Computed values

DFT-LDA run on rhombohedral Ge2InSb2ScTe8 (#160) (remark: doubtful: it includes the strain energy of another functional's geometry) finished: ΔE_mix vs. R3m ScGeSbTe4 and R3m InGeSbTe4 = 4.023 meV/atom